Formula	Symmetry	Functional	a-axis length [Å]	Cell length b [Å]	Unit-cell edge length c [Å]	Crystal density [g/cm3]	Mean NN distance [Å]	Minimum interatomic distance [Å]
MoWSi4	#67	GGA-PBEsol	4.521	7.818	9.042	8.150	2.589	2.580